DFT results

Q: What does r2SCAN give for ordered Sn0.25Ge0.375Si0.375 (space group Pm)?
A: The density of states N(E) averaged over approximately E_F ± 0.4 eV is 0.060 states/eV per atom.

Task: estimate the revPBE result for a neutral vacant Ge site (next to 4 Sn) in ordered Sn0.5Ge0.5 (space group P21/m) (24-atom simulation cell).
Answer: density of states N(E) averaged over approximately E_F ± 0.4 eV 0.241 states/eV per atom

Task: estimate the vdW-DF2 result for a Pb-on-Ti substitution (site 2 of 2) in CaTi2S4 (space group P2/m) (with 12.5% lead).
Answer: density of states N(E) averaged over approximately E_F ± 0.4 eV 0.648 states/eV per atom

Task: estimate the r2SCAN result for ordered Hf0.25Ti0.75Si2 (space group C222).
Answer: density of states N(E) averaged over approximately E_F ± 0.4 eV 0.338 states/eV per atom

Task: estimate the r2SCAN result for W2C (space group Pbcn).
Answer: density of states N(E) averaged over approximately E_F ± 0.4 eV 0.457 states/eV per atom

Q: What does SCAN give for HfTiNbN3 (space group C2)?
A: The density of states N(E) averaged over approximately E_F ± 0.4 eV is 0.356 states/eV per atom.

Q: What does PBE+D3(BJ) give for a neutral F interstitial in HfTe2 (space group P-3m1) (27-atom cell)?
A: The density of states N(E) averaged over approximately E_F ± 0.4 eV is 0.281 states/eV per atom.

Q: What does WC give for ordered K0.5Li0.5 (space group Pm-3m)?
A: The density of states N(E) averaged over approximately E_F ± 0.4 eV is 0.647 states/eV per atom.

Q: What does PBE give for neutral C in an interstitial position in nickel disilicide (space group I4/mcm) (24-atom supercell at +0.8% (001) epitaxial strain)?
A: The density of states N(E) averaged over approximately E_F ± 0.4 eV is 0.311 states/eV per atom.

Q: What does WC give for Y2ScTl9 (space group P-3m1)?
A: The density of states N(E) averaged over approximately E_F ± 0.4 eV is 0.513 states/eV per atom.

Q: What does LAK give for Nb2CN (space group R-3m)?
A: The density of states N(E) averaged over approximately E_F ± 0.4 eV is 0.294 states/eV per atom.

Task: estimate the PBEsol result for a Cd-on-Mg substitution in CaMg4Y (space group F-43m) (sublattice concentration 1/16).
Answer: density of states N(E) averaged over approximately E_F ± 0.4 eV 0.791 states/eV per atom

Task: estimate the r2SCAN result for a C-on-N substitution (site 1 of 3) in HfZrTiN3 (space group Imm2) (with 6.67% carbon).
Answer: density of states N(E) averaged over approximately E_F ± 0.4 eV 0.358 states/eV per atom

Task: estimate the PBE result for ordered PtGe0.125Si0.875 (space group Pm).
Answer: density of states N(E) averaged over approximately E_F ± 0.4 eV 0.254 states/eV per atom

Q: What does SCAN give for fcc palladium (remark: doubtful)?
A: The density of states N(E) averaged over approximately E_F ± 0.4 eV is 1.568 states/eV per atom.

Task: estimate the r2SCAN+SOC result for a neutral vacant N site (site 1 of 5) in HfZr3TiN5 (space group R3m) (40-atom simulation cell).
Answer: density of states N(E) averaged over approximately E_F ± 0.4 eV 0.323 states/eV per atom

Q: What does vdW-DF-C09 give for a neutral In antisite on the Ga site in Li3InGa (space group R3m) (35-atom simulation cell)?
A: The density of states N(E) averaged over approximately E_F ± 0.4 eV is 0.191 states/eV per atom.

Task: estimate the PBEsol result for hexagonal iron monotelluride(11-20) (thickness t = 6.0 Å).
Answer: density of states N(E) averaged over approximately E_F ± 0.4 eV 1.210 states/eV per atom, spin polarisation near the Fermi level -43.30 % and highest spin moment of any atom 2.061 μB

Q: What does PBE+D3(BJ) give for S substituting for Te (site 4 of 4) in Ni11Ge2Te4 (space group P4mm) (12.5% S)?
A: The density of states N(E) averaged over approximately E_F ± 0.4 eV is 0.649 states/eV per atom.

Q: What does LDA give for a neutral Si-on-W antisite (next to 2 Ge and 8 Si) in W2Si3Ge (space group Amm2) (36-atom cell)?
A: The density of states N(E) averaged over approximately E_F ± 0.4 eV is 0.241 states/eV per atom.

Task: estimate the RPBE result for neutral H in an interstitial position in TaSiC2 (space group P3m1) (32-atom simulation cell).
Answer: density of states N(E) averaged over approximately E_F ± 0.4 eV 0.249 states/eV per atom

Q: What does PBE give for an Al-on-Si substitution (site 3 of 6) in WSi3C4 (space group P3m1) (with 5.56% aluminum)?
A: The density of states N(E) averaged over approximately E_F ± 0.4 eV is 0.248 states/eV per atom.

Task: estimate the rSCAN result for In3P2As (space group P-3m1).
Answer: density of states N(E) averaged over approximately E_F ± 0.4 eV 0.429 states/eV per atom

Task: estimate the LDA result for a neutral Ta-on-Mo antisite in TaMoS2Se2 (space group P3m1) (24-atom cell).
Answer: density of states N(E) averaged over approximately E_F ± 0.4 eV 0.474 states/eV per atom

Q: What does vdW-DF-cx give for an Al-on-Ni substitution (site 2 of 5) in Fe3CoNi8 (space group Pmmm) (with 6.25% aluminum)?
A: The density of states N(E) averaged over approximately E_F ± 0.4 eV is 0.862 states/eV per atom, the spin polarisation near the Fermi level is -51.54 %, the total spin moment per cell is 28.13 μB and the highest spin moment of any atom is 2.856 μB.

Q: What does PBEsol give for Bi substituting for Si in B20 NiSi (space group P213) (6.25% Bi)?
A: The density of states N(E) averaged over approximately E_F ± 0.4 eV is 0.355 states/eV per atom.

Q: What does AM05 give for a Zr-on-Ta substitution (12-fold site) in Ta3B4 (space group Immm) (sublattice concentration 1/15)?
A: The density of states N(E) averaged over approximately E_F ± 0.4 eV is 0.252 states/eV per atom.

Q: What does RPBE give for Al substituting for Ni in PdNi (space group R-3m) (25% Al) (remark: doubtful)?
A: The density of states N(E) averaged over approximately E_F ± 0.4 eV is 1.149 states/eV per atom and the spin polarisation near the Fermi level is -45.47 %.

Task: estimate the AM05 result for a N-on-O substitution (next to 1 Nb and 2 W) in WNbO4 (space group Cmmm) (with 25% nitrogen).
Answer: density of states N(E) averaged over approximately E_F ± 0.4 eV 0.486 states/eV per atom

Task: estimate the PBEsol result for Ga substituting for Al in AlBSb2 (space group R3m) (1 in 7).
Answer: density of states N(E) averaged over approximately E_F ± 0.4 eV 0.095 states/eV per atom

Task: estimate the PBEsol result for a N-on-C substitution in hafnium monocarbide (space group I4/mmm) (+0.5% (001) epitaxial strain, dopant fraction 1/16).
Answer: density of states N(E) averaged over approximately E_F ± 0.4 eV 0.146 states/eV per atom

Q: What does PBEsol give for MgY (space group P-6m2)?
A: The density of states N(E) averaged over approximately E_F ± 0.4 eV is 1.067 states/eV per atom.